Simulation summary

crystal & system & functional & remark & result \\
\hline
decomposition NH$_{2}$* → NH* + H* over Si-terminated IrSi(011), indexed with b < a < c & - & rev-vdW-DF2 & this method missed its lab check & E$_{TS}$ − E$_{IS}$, with the adsorbed reactant as initial state 1.59 eV \\
MoO$_{2}$Cl$_{2}$(ads) → MoOCl$_{2}$(ads) + O(ads) on Mo(110) at a Si precoverage of 10.7 nm⁻² & 1.12 nm² cell & optB88-vdW//rev-vdW-DF2 & the same calculation in rev-vdW-DF2 missed its lab check on clean surfaces' barriers; an adsorbed state may be short-lived; the barrier may be too high, as the path starts above the reactants' lowest state; the saddle has no imaginary mode on a rigid slab; the surface itself rearranges & E$_{TS}$ − E$_{IS}$, with the adsorbed reactant as initial state 0.61 eV \\
MoSi$_{2}$(10-11) surface reaction SiCl$_{3}$* → SiCl$_{2}$* + Cl* (hexagonal crystal structure, Si-terminated slab) & - & r2SCAN+rVV10//rev-vdW-DF2 & the same calculation in rev-vdW-DF2 missed its lab check; the saddle is mainly another motion than the bond's breaking & E$_{TS}$ − E$_{IS}$, with the adsorbed reactant as initial state 0.32 eV \\
reaction Mo((CH3)3CNH)((CH3)3CN)(NH3)* → Mo((CH3)3CN)(NH3)* + (CH3)3CNH* on Mo/N-terminated β-Mo2N(001) & - & r2SCAN+rVV10//rev-vdW-DF2 & the same calculation in rev-vdW-DF2 missed its lab check; the program warned about an electronic state & E$_{TS}$ − E$_{IS}$, with the adsorbed reactant as initial state 1.19 eV \\
CHCHCHC(C)CH* → CHCHCH* + CHCC* step on the Ni-terminated (100) facet of δ-Ni$_{2}$Si, indexed with b < a < c & - & RPBE//rev-vdW-DF2 & - & E$_{TS}$ − E$_{IS}$, with the adsorbed reactant as initial state 1.57 eV \\
reaction Ni(CH$_{3}$C(O)CHC(CH$_{2}$)O)* → Ni* + CH$_{3}$C(O)CHC(CH$_{2}$)O* on Ni/Si-terminated NiSi(111) & - & rev-vdW-DF2 & this method missed its lab check & E$_{TS}$ − E$_{IS}$, with the adsorbed reactant as initial state 0.76 eV \\
elementary step RhCl(CO)* → RhCl* + CO* on Rh(111) in the presence of 6.0 preadsorbed CO per nm² & 1.01 nm² cell & r2SCAN+rVV10//rev-vdW-DF2 & the same calculation in rev-vdW-DF2 missed its lab check on clean surfaces' barriers; only an estimate, as no saddle converged; the slab's lower magnetic state isn't used & E$_{TS}$ − E$_{IS}$, with the adsorbed reactant as initial state 0.81 eV; change in apparent activation energy relative to the clean surface, both measured from the gas phase 0.61 eV \\
CH$_{3}$C* dissociation to CH$_{2}$C* + H* at the (10-15) surface of ruthenium & - & rev-vdW-DF2 & this method missed its lab check & E$_{TS}$ − E$_{IS}$, with the adsorbed reactant as initial state 0.46 eV \\